{"formula": "BCl2/α-cristobalite SiO2(101), single-silanol density 4.9 nm⁻²", "case": "molecular adsorption, coverage 0.61 nm⁻²", "xc": "r2SCAN+rVV10", "remark": "at best metastable, as a reacted form is lower in r2SCAN+rVV10", "adsorption-induced deformation energy of the surface [eV]": 0.38, "E_def(adsorbate) [eV]": 0.21, "interaction energy between the distorted adsorbate and distorted surface [eV]": -1.40, "Ec^nl contribution to E_ads [eV]": -0.20, "ΔZPE_ads [eV]": 0.05, "highest harmonic wavenumber of the adsorbate [cm^-1]": 797}
{"formula": "(3-aminopropyl)triethoxysilane adsorbed on bare W(110)", "case": "molecular adsorption, coverage 0.67 nm⁻²", "xc": "r2SCAN+rVV10", "adsorption-induced deformation energy of the surface [eV]": 0.33, "E_def(adsorbate) [eV]": 0.93, "interaction energy between the distorted adsorbate and distorted surface [eV]": -4.19, "Ec^nl contribution to E_ads [eV]": -1.19}
{"formula": "SiHCl3 adsorbed on Si(111), with one CH3 on each top Si atom", "case": "coverage 0.87 per nm², intact", "xc": "r2SCAN+rVV10", "adsorption-induced deformation energy of the surface [eV]": 0.00, "E_def(adsorbate) [eV]": 0.00, "interaction energy between the distorted adsorbate and distorted surface [eV]": -0.31, "Ec^nl contribution to E_ads [eV]": -0.22, "ΔZPE_ads [eV]": 0.01, "highest harmonic wavenumber of the adsorbate [cm^-1]": 2300}
{"formula": "H2O adsorbed on hydroxylated α-Al2O3(0001), with 15.3 bridging OH per nm²", "case": "coverage 0.73 per nm², intact", "xc": "r2SCAN+rVV10", "adsorption-induced deformation energy of the surface [eV]": 0.06, "E_def(adsorbate) [eV]": 0.04, "interaction energy between the distorted adsorbate and distorted surface [eV]": -0.80, "Ec^nl contribution to E_ads [eV]": -0.10, "ΔZPE_ads [eV]": 0.09, "highest harmonic wavenumber of the adsorbate [cm^-1]": 3878}
{"formula": "AlMe2(OiPr) adsorbed on amorphous HfO2 with 6.7 OH per nm²", "case": "molecular adsorption, coverage 0.84 nm⁻²", "xc": "r2SCAN+rVV10", "remark": "one small patch, and a learned potential made the glass", "adsorption-induced deformation energy of the surface [eV]": 0.58, "E_def(adsorbate) [eV]": 0.85, "interaction energy between the distorted adsorbate and distorted surface [eV]": -4.10, "Ec^nl contribution to E_ads [eV]": -0.74}
{"formula": "ClF3 adsorbed on Ru(0001), with a quarter layer of O in hcp hollows (2×2)", "case": "coverage 0.99 per nm², intact", "xc": "r2SCAN+rVV10", "remark": "partly dissociated, with a bond stretched by over 18%; at best metastable, as a reacted form is lower in r2SCAN+rVV10", "adsorption-induced deformation energy of the surface [eV]": 0.12, "E_def(adsorbate) [eV]": 1.05, "interaction energy between the distorted adsorbate and distorted surface [eV]": -2.33, "Ec^nl contribution to E_ads [eV]": -0.28, "ΔZPE_ads [eV]": -0.02, "highest harmonic wavenumber of the adsorbate [cm^-1]": 613}
{"formula": "ZrCp(NMe2)3 adsorbed on β-Si3N4(0001) with 6.0 F and 6.0 NH per nm²", "case": "molecular adsorption, coverage 0.67 nm⁻²", "xc": "r2SCAN+rVV10", "adsorption-induced deformation energy of the surface [eV]": 0.01, "E_def(adsorbate) [eV]": 0.03, "interaction energy between the distorted adsorbate and distorted surface [eV]": -0.76, "Ec^nl contribution to E_ads [eV]": -0.60}
{"formula": "atomic H adsorbed on bare Si0.5Ge0.5(100), with buckled dimers (p(2×2))", "case": "at an adsorbate coverage of 0.82 per square nanometre", "xc": "r2SCAN+rVV10", "remark": "one random arrangement of the alloy", "adsorption-induced deformation energy of the surface [eV]": 0.64, "interaction energy between the distorted adsorbate and distorted surface [eV]": -3.74, "Ec^nl contribution to E_ads [eV]": -0.02, "ΔZPE_ads [eV]": 0.20, "highest harmonic wavenumber of the adsorbate [cm^-1]": 2119}
{"formula": "NF3 adsorbed on the clean Pt(111) surface", "case": "molecular adsorption, coverage 0.94 nm⁻²", "xc": "r2SCAN+rVV10", "remark": "at best metastable, as a reacted form is lower in r2SCAN+rVV10", "adsorption-induced deformation energy of the surface [eV]": 0.04, "E_def(adsorbate) [eV]": 0.00, "interaction energy between the distorted adsorbate and distorted surface [eV]": -0.38, "Ec^nl contribution to E_ads [eV]": -0.27, "ΔZPE_ads [eV]": 0.02, "highest harmonic wavenumber of the adsorbate [cm^-1]": 925}
{"formula": "MeOH adsorbed on amorphous Si2N2O with 1.7 NH2, 3.4 OH and 3.4 NH per nm²", "case": "coverage 0.85 per nm², intact", "xc": "r2SCAN+rVV10", "remark": "one small patch, and a learned potential made the glass; the surface is metastable, as it has a lower form", "adsorption-induced deformation energy of the surface [eV]": 0.17, "E_def(adsorbate) [eV]": 0.03, "interaction energy between the distorted adsorbate and distorted surface [eV]": -1.16, "Ec^nl contribution to E_ads [eV]": -0.15, "ΔZPE_ads [eV]": 0.06, "highest harmonic wavenumber of the adsorbate [cm^-1]": 3196}
{"formula": "TaCl5 adsorbate on a bare β-Ga2O3(010) slab", "case": "molecular adsorption, coverage 0.73 nm⁻²", "xc": "r2SCAN+rVV10", "remark": "partly dissociated, with a bond stretched by over 18%; the surface is metastable, as it has a lower form; at best metastable, as a reacted form is lower in r2SCAN+rVV10", "adsorption-induced deformation energy of the surface [eV]": 2.05, "E_def(adsorbate) [eV]": 4.04, "interaction energy between the distorted adsorbate and distorted surface [eV]": -9.87, "Ec^nl contribution to E_ads [eV]": -0.70, "ΔZPE_ads [eV]": 0.03, "highest harmonic wavenumber of the adsorbate [cm^-1]": 412}
{"formula": "CF2 adsorbed on GaN(0001), with NH2 on three in four of the top Ga atoms and NH3 on the rest", "case": "coverage 0.95 per nm², intact", "xc": "r2SCAN+rVV10", "remark": "the slab has an unscreened polarization field; at best metastable, as a reacted form is lower in r2SCAN+rVV10", "adsorption-induced deformation energy of the surface [eV]": 0.86, "E_def(adsorbate) [eV]": 0.49, "interaction energy between the distorted adsorbate and distorted surface [eV]": -2.10, "Ec^nl contribution to E_ads [eV]": -0.19, "ΔZPE_ads [eV]": 0.07, "highest harmonic wavenumber of the adsorbate [cm^-1]": 1090}
{"formula": "NiCp2 adsorbed on bare C54-TiSi2(001)", "case": "molecular adsorption, coverage 0.64 nm⁻²", "xc": "r2SCAN+rVV10", "remark": "partly dissociated, with a bond stretched by over 18%; the thin slab distorts; the surface is metastable, as it has a lower form; a bond of the surface opens", "adsorption-induced deformation energy of the surface [eV]": 1.28, "E_def(adsorbate) [eV]": 3.71, "interaction energy between the distorted adsorbate and distorted surface [eV]": -8.36, "Ec^nl contribution to E_ads [eV]": -0.72}
{"formula": "SiMe3(NHSiMe3) adsorbed on bare Ir(111)", "case": "molecular adsorption, coverage 0.98 nm⁻²", "xc": "r2SCAN+rVV10", "remark": "at best metastable, as a reacted form is lower in r2SCAN+rVV10", "adsorption-induced deformation energy of the surface [eV]": 0.00, "E_def(adsorbate) [eV]": 0.09, "interaction energy between the distorted adsorbate and distorted surface [eV]": -1.04, "Ec^nl contribution to E_ads [eV]": -0.76}
{"formula": "GeH4 adsorbed on Cl-terminated Ge(100)-(2×1) with one Cl per dimer atom", "case": "molecular adsorption, coverage 0.78 nm⁻²", "xc": "r2SCAN+rVV10", "adsorption-induced deformation energy of the surface [eV]": 0.00, "E_def(adsorbate) [eV]": 0.00, "interaction energy between the distorted adsorbate and distorted surface [eV]": -0.14, "Ec^nl contribution to E_ads [eV]": -0.10, "ΔZPE_ads [eV]": 0.02, "highest harmonic wavenumber of the adsorbate [cm^-1]": 2180}
{"formula": "CCl4 adsorbed on the clean Cu(111) surface", "case": "molecular adsorption, coverage 1.14 nm⁻²", "xc": "r2SCAN+rVV10", "remark": "at best metastable, as a reacted form is lower in r2SCAN+rVV10", "adsorption-induced deformation energy of the surface [eV]": 0.03, "E_def(adsorbate) [eV]": 0.02, "interaction energy between the distorted adsorbate and distorted surface [eV]": -0.61, "Ec^nl contribution to E_ads [eV]": -0.46, "ΔZPE_ads [eV]": -0.01, "highest harmonic wavenumber of the adsorbate [cm^-1]": 743}